Calculated properties

At the HSE06 hybrid DFT level, NaAlBiSb3 (Pnma, No. 62) shows a calculated VBM–CBM gap of 0.40 eV. At the r2SCAN meta-GGA level, YScSe2 (R-3m, No. 166) shows a calculated VBM–CBM gap of 0.00 eV.